r2SCAN meta-GGA predicts that L12 TiPd3 (+3% [111] uniaxial strain) (remark: doubtful: the average over energy may be far from the value at the Fermi level itself, and can even change the other way) has a DOS near EF (about ±0.2 eV) of 0.544 states/eV per atom and a Fermi-surface average of vF of 2.199 10⁵ m/s. r2SCAN meta-GGA predicts that CoB in Pnma (-3% biaxial strain in the (010) plane) (remark: without LO-TO splitting) has a highest Γ-point phonon frequency of 719 cm^-1. r2SCAN+D3(BJ) predicts that Ba3LaY3O9 in R3 (remark: doubtful) has a hole effective mass mh* harmonically averaged over directions of 1.682 m_e. PET-OMAD-S (machine-learned potential) predicts that Ti2InAlC (titanium indium aluminum carbide) in P4/mmm, tetragonal has a lowest q = 0 optical phonon frequency ν_opt (minus sign if imaginary) of 161.9 cm^-1. DFT (PBEsol) predicts that FrGaO2 in I-42d (-1.2% biaxial strain in the (001) plane) (remark: without LO-TO splitting) has a highest Γ-point phonon frequency of 791 cm^-1. r2SCAN meta-GGA gives RuGe (ruthenium germanide) in P6/mmm, hexagonal (same cell size and shape as FeGe) an average nearest-neighbor distance of 2.502 angstrom and a Ru-site bond length averaged over the 10 nearest neighbours of 2.504 angstrom. OFR2 predicts that Ni2AuAl in P4/mmm has an average volume per atom of 13 A^3/atom. SCAN gives Ta3CN2 in Ima2, orthorhombic (remark: doubtful: it includes the strain energy of another functional's geometry) a ΔHf of -1.0 eV per atom. r2SCAN+D3(BJ) predicts that fluorite-type HgF2 has a calculated minimum direct band gap of 1.436 eV. HISS+SOC predicts that Mg2BeZnSe4 in I-42m has a lowest q = 0 optical phonon frequency ν_opt (minus sign if imaginary) of 88.34 cm^-1. rVV10 gives Cu2MoBr6 (copper molybdenum bromide) in R-3, rhombohedral (+1.2% biaxial strain parallel to (0001)) a lowest q = 0 optical phonon frequency ν_opt (minus sign if imaginary) of 44.01 cm^-1. r2SCAN meta-GGA predicts that Y3Fe2Cd intermetallic in P4/mmm, tetragonal (remark: doubtful: it relaxed to a cell whose proportions differ from the given one's by over 8%; without LO-TO splitting) has a highest Γ-point phonon frequency of 184 cm^-1. HSE06 hybrid DFT gives Zr2AgAl3 intermetallic in R-3m, rhombohedral an average volume per atom of 18 A^3/atom. PET-MAD-S 1.6 (machine-learned potential) gives SrAsPN4 in Cc an average volume per atom of 13 A^3/atom. AM05+SOC gives ZrSnSe3Te in P3m1, trigonal a DOS near EF (about ±0.2 eV) of 0.214 states/eV per atom. DFT-LDA gives RbBC in P63/mmc, hexagonal a DOS near EF (about ±0.2 eV) of 0.084 states/eV per atom.